amorphous SiO2 of ordinary density, built by bond switching, one HCl molecule, at one cell's lowest site, centred 3.1 Å from the nearest atom of the undisturbed glass, closest contact H to O 1.89 Å by PBE0-D3(BJ) on r²SCAN+rVV10 geometries (remark: not checked against measurements; the glass is a bond-switching model) -> solution energy (from the free gas, negative if bound) -0.37 eV